Simulation summary

formula  space group  case  theory  remark  surface energy γ [J/m²]
Pt3GeBi5(10-10) surface  P31m  thickness t = 22.7 Å  DFT-r2SCAN  -  0.63
Fe2Pt3Ni(101) surface  P4/mmm  thickness t = 10.4 Å  HISS  doubtful: it includes the strain energy of another functional's geometry  1.74